Th2SbTe [Fm-3m] by r2SCAN+rVV10 -> volume per atom 28.4 Å^3/atom
Ag1 F7 Sr2 [C2/c, no. 15] by PET-MAD, harmonic, on a structure that the potential relaxed and DFT didn't -> frequency of the softest zone-centre optic mode with a machine-learning interatomic potential (negative when imaginary) 36 1/cm, ML-potential frequency of the top Gamma-point phonon excluding the LO shift 573 1/cm, lowest vibrational wavenumber among modes that double the unit cell (machine-learned force field, negative when imaginary) -5 1/cm, maximum phonon frequency (machine-learning potential) 588 1/cm
Ca1 Fe2 Si2 (104) [I4/mmm, no. 139] by r2SCAN meta-GGA -> E_surf 1.41 J/m2
Fe2 Mg8 O11 [P1̄, no. 2] by r2SCAN meta-GGA -> rigidity modulus 112 GPa, elastic modulus (E) 271 GPa
N2 O1 Sr4 [P2/m, no. 10] by r2SCAN meta-GGA -> density 4.00 g/cm^3, E_compound − E_competing phases 9 meV atom⁻¹, cohesive energy of the solid 4.13 eV/atom, DOS at EF 0.09 per eV per atom
Bi1 Ta7 [Pm3̄, no. 200] by r2SCAN meta-GGA -> rigidity modulus 95.8 GPa, elastic modulus (E) 247 GPa
Mn4 Nb5 Pd1 [C2/m, no. 12] by DFT (PBEsol) -> maximum local moment m_max 1.70 Bohr magnetons, saturation magnetisation μ_0M_s 0.00 T, magnitude of the spin polarization at the Fermi level 0.00 %, E(lowest non-FM order) − E(FM) -14 meV per magnetic atom
B3 In2 [Immm, no. 71] by r2SCAN meta-GGA -> total magnetic moment per atom 0.00 Bohr magnetons per atom
Mg2NF [R-3m] by the relaxation of a second structure type (r2SCAN) -> DFT band gap change on transformation to the chalcopyrite structure 0.27 eV, volume difference of the chalcopyrite polymorph relative to the original structure 21.1 %
Lu2 Os1 Re1 Ru8 Sn5 Ta3 [Pmm2, no. 25] by r2SCAN meta-GGA -> total magnetic moment per atom 0.00 Bohr magnetons per atom
Mn2 O6 Ti1 [P2₁, no. 4] by r2SCAN meta-GGA -> rigidity modulus 120 GPa, elastic modulus (E) 299 GPa
Pt1 Te4 Ti2 [P2₁/m, no. 11] by r2SCAN+rVV10 (remark: the magnetic order is undecided) -> total magnetic moment per atom 0.28 Bohr magnetons per atom
Cu3 O4 Sn1 [P1, no. 1] by r2SCAN+rVV10 -> volume per atom 11.5 Å^3/atom
RbNbO3 [P4mm] by r2SCAN meta-GGA -> density 4.64 g/cm^3, E_compound − E_competing phases 19 meV atom⁻¹, cohesive energy of the solid 5.85 eV/atom
tetragonal Ba122 (107) by DFT (PBEsol) -> E_surf 1.03 J/m2
Mo1 N4 Y2 [Pnma, no. 62] by r2SCAN meta-GGA -> density 5.11 g/cm^3, E_compound − E_competing phases -82 meV atom⁻¹, cohesive energy of the solid 6.16 eV/atom
Ba1 O2 Pd1 [Cmcm, no. 63] by r2SCAN meta-GGA -> total magnetic moment per atom 0.00 Bohr magnetons per atom
Bi1 Cu1 In1 Se4 [P2₁/m, no. 11] by r2SCAN+rVV10 -> density 6.23 g/cm^3, E_compound − E_competing phases 95 meV atom⁻¹, cohesive energy of the solid 3.24 eV/atom, DOS at EF 0.49 per eV per atom
Cr1 Ho2 O2 S4 [P2₁/c, no. 14] by r2SCAN+rVV10 (remark: 4f moments left out; the magnetic order is undecided) -> total magnetic moment per atom 0.28 Bohr magnetons per atom
As2 Cr1 Nb1 (011̄1) [P3̄m1, no. 164] by r2SCAN meta-GGA -> work function 4.15 eV
NiMnTi2N4 [P2/c] by r2SCAN meta-GGA (remark: the magnetic order is undecided) -> maximum local moment m_max 3.19 Bohr magnetons, saturation magnetisation μ_0M_s 0.14 T
C9 S1 [C2/m, no. 12] by r2SCAN+rVV10 -> density 2.24 g/cm^3, E_compound − E_competing phases 139 meV atom⁻¹, cohesive energy of the solid 7.11 eV/atom
Cu3 Ni3 Pd2 [R3̄m, no. 166] by r2SCAN meta-GGA -> rigidity modulus 70 GPa, elastic modulus (E) 187 GPa
NbO(AsO4) [P4/n] by r2SCAN meta-GGA -> density 4.67 g/cm^3, E_compound − E_competing phases -46 meV atom⁻¹, cohesive energy of the solid 5.43 eV/atom
Y2Zr2O2N2I3F [Pmmn] by r2SCAN+rVV10 -> rigidity modulus 29 GPa, elastic modulus (E) 72 GPa
Cu3 Li1 Mn5 O12 [I2₁2₁2₁, no. 24] by HSE06 hybrid DFT (remark: the magnetic order is undecided) -> maximum local moment m_max 2.86 Bohr magnetons, saturation magnetisation μ_0M_s 0.84 T, E(lowest non-FM order) − E(FM) 10 meV per magnetic atom
Al4 Fe16 Ge3 O32 [P1, no. 1] by r2SCAN meta-GGA -> volume per atom 10.4 Å^3/atom
Cu1 Ga2 N5 Si2 [P2₁, no. 4] by r2SCAN meta-GGA -> density 5.27 g/cm^3, E_compound − E_competing phases 82 meV atom⁻¹, cohesive energy of the solid 5.06 eV/atom
Pb3 Se4 [C2, no. 5] by r2SCAN+rVV10 -> volume per atom 29.0 Å^3/atom
Cr1 Nb3 Se8 [P3̄m1, no. 164] by r2SCAN+rVV10 -> E_f -0.90 eV/atom
Cr2 Mn1 Te6 V1 [P3̄1m, no. 162] by r2SCAN meta-GGA -> rigidity modulus 35 GPa, elastic modulus (E) 84 GPa
Ge1 Mn2 Pr1 Si1 [I4mm, no. 107] by r2SCAN meta-GGA (remark: 4f moments left out) -> total magnetic moment per atom 0.00 Bohr magnetons per atom